First-principles data

## migration of the O atom deeper into CoSi2 at its Si-terminated (111) surface, weakest-bound atom of a 4.0 atoms/nm² O adlayer (2 per supercell), from its preferred adsorption site to its preferred subsurface site in the top 2.58 Å, others still adsorbed
rev-vdW-DF2 results
remark: not checked against measurements; the thin clean slab is slightly more stable with its upper planes slid; a whole plane shifted sideways, so it may depend on the slab's size; the saddle leads to a state with another adatom moved
preexponential factor A at 300 °C: 6.2e+12 s⁻¹

## V_O defect in amorphous InGaZnO4 with a low density of 5.53 g/cm³, 168-atom model no. 1
HISS + transition-state theory with r2SCAN prefactors results
remark: a learned potential made the glass; not checked against measurements
Ea(D) of the defect (q = +2, 100–400 °C): 1.57 eV
log₁₀(D₀ / cm² s⁻¹) for charge state +2, 100–400 °C: -1.6

## isolated neutral Sr–Hf diatomic system, lowest electronic state found, unrestricted calculation
scalar-relativistic PBE0 results
remark: unlike r2SCAN's
net number of unpaired electrons at 1 Å: 2

## bare Ag(111) surface, ordered monolayer of the thiol C6H5F9S (R-SH → RS* + ½ H2, R = 1H,1H,2H,2H-perfluorohexyl), packing density 3.47 molecules/nm², 1 per supercell
rev-vdW-DF2 results
remark: without the metal adatoms that real thiolates bind
number of gauche dihedrals in the tail chains: 0 per cell
average number of bonds to the surface: 3 per molecule
mean S_ads–Ag_surf bond length: 2.67 Å

## gas-phase dissociative ionization e⁻ + SiMe3(acac) → SiMe2(acac)⁺ + CH3 + 2 e⁻, acac: acetylacetonato
PBE0-D3(BJ)//ωB97X-D3(BJ) results
remark: not checked against measurements
thermochemical threshold at 0 K: 7.19 eV

## α-quartz SiO2 in P3221, no. 154, Al_Si-As_Si pair, charge -1, spin 1/2, about C1 symmetry, nucleus: Al with 4 O at 1.72 to 1.75 Å, part of the defect, 3.15 Å from the atom with the most spin
PBEsol on HSE06 geometries results
remark: this charge is never the stable one
e²qQ/h of ²⁷Al: 3.45 MHz
atomic spin population (Voronoi partitioning): 0.001 electrons

## hydrogen interstitial (H_i) in a-In-Ga-Sn-O with In:Ga:Sn = 4:1:1, +1 charge state, OH with O bonded to Ga (1.96 Å) and In×2 (2.14/2.61 Å), d(H···O) = 1.43 Å to the next O
DFT (r2SCAN) results
remark: a learned potential made the glass; this method's wavenumbers just missed their lab check
ν_O-H (harmonic): 2388 cm-1
interatomic distance of the O–H bond: 1.032 Å
Bader charge of the hydrogen atom: 0.62 e

## 1,3-c-C6H8 adsorbate on Co(0001), chd: 1,3-cyclohexadiene
rev-vdW-DF2 results
remark: this method missed its lab check
energy of adsorption (negative = exothermic): -1.77 eV
formation energy w.r.t. CH4(g) + H2(g): 4.78 eV

## mono-H-terminated Si(100)-(2×1) (one H bonded to each dimer atom), etch step (*Ge)(*Si)(*SiH)SiF + HF(g) → (*Ge)(*Si)SiF2 + *SiH2 (HF breaking the Si-Si dimer bond; Ge in place of one of the site's Si neighbours), simulation cell with a 1.18 nm² cross-section parallel to the surface
HSE06-D3(BJ)//r2SCAN+rVV10 results
remark: not checked against measurements
reactant adsorption energy before reaction (negative means binding): -0.32 eV
ΔE from the separated reactants to the product: -1.38 eV

## H⁻ production by DEA to gas-phase CoHCl with CoCl as the neutral fragment
r2SCAN-D4//ωB97X-D3(BJ) results
remark: not checked against measurements
thermochemical threshold at 0 K: 1.94 eV

## polar orthorhombic (Pca21) Hf0.5Zr0.5O2 with Sc on 12.5% of the cation sites and compensating vacancies on 3.12% of the O sites, (111) thin film under 0% biaxial strain, one quasirandom Hf14Zr14Sc4O62 supercell
DFT (LDA) results
remark: not checked against measurements; the polar phase is strongly distorted
theoretical band-gap energy (counting any defect levels): 3.68 eV

## Mo(NH)(OH)Cl on β-Mo2N(001) with both Mo and N atoms in the terminating layer
rev-vdW-DF2 results
remark: this method missed its lab check
E_f [Mo(s)/HCl(g)/NH3(g)/H2O(g)/H2(g) references]: -2.96 eV